We ran PBEsol0 on Al3Ga2Sc3As8 (Cmm2) and found that its calculated E_g is 2.00 eV.